HSE06 on r2SCAN geometries predicts that an H atom (of a hydroxyl; nearest O at 0.981 and 1.90 Å; its O has In at 2.14 Å (which has 6 O), Zn at 2.21 Å (6 O)) at interstitial H (charge +1; as a hydroxyl; nearest metals Zn at 2.5 Å, Zn at 2.5 Å, In at 2.6 Å, In at 2.8 Å and In at 3.1 Å) in InGaZnO4 in the amorphous phase (remark: such values missed their lab check, which had only other elements; a learned potential made the glass; includes a lasting rearrangement of the glass) has a ²H quadrupolar coupling constant (C_Q) of 0.247 MHz and a η (EFG) of 0.09.

optB88-vdW//r2SCAN+rVV10 predicts that the reaction O-H* + HfCp(NMe2)3 → O-Hf(C5H5)(NMe2)2* + HNMe2 (HfCp(NMe2)3 = (cyclopentadienyl)tris(dimethylamido)hafnium) at a full inhibitor layer of bis(dimethylamino)dimethylsilane (bound by SiMe2(NMe2)2 + H* → SiC4H12N* + C2H7N; 1.7 per nm²), less one molecule per cell, on amorphous HfO2 surface with an OH density of 6.7 nm⁻² (in-plane cell area 1.19 nm²) (remark: not checked against measurements; one patch of a glass that a learned potential made) has an energy change of reaction from isolated reactants to adsorbed products of -1.66 eV and an E(separated products) − E(separated reactants) of -1.34 eV.

r2SCAN ΔSCF on r2SCAN+rVV10 geometries predicts that a C atom (in C7H8OSi; bonded to 2 C and Si) of the adsorbed product of the step O-H* + O-SiPh(OMe)2* → (O)2SiPh(OMe)* + MeOH (earlier: SiPh(OMe)3 binds at O-H and loses OMe as MeOH) on OH-terminated amorphous SiO2 (4.1 OH nm⁻²) (coverage = 0.69/nm2) (remark: not checked against measurements; one small patch, and a learned potential made the glass; the surface is metastable, as it has a lower form; the product may have lower forms) has a core-level C 1s binding-energy shift (relative to C bonded to 2 C and Si in gaseous SiPh(OMe)3) of 0.33 eV, an initial-state part of the C 1s shift (relative to C bonded to 2 C and Si in gaseous SiPh(OMe)3) of 0.85 eV and a final-state (screening) part of the C 1s shift (relative to C bonded to 2 C and Si in gaseous SiPh(OMe)3) of -0.52 eV.

r2SCAN+rVV10 gives a full inhibitor layer of pentanenitrile (bound by BuCN → C5H8N* + ½ H2) on clean (0001) surface of ruthenium (grafting density 2.5 molecules/nm², 1.57 nm² simulation cell) (remark: this method missed its lab check on layers' densities and losses) a mean ΔE_rxn per molecule of -1.50 eV and a re-adsorption reaction energy of the least strongly bound molecule of -1.17 eV.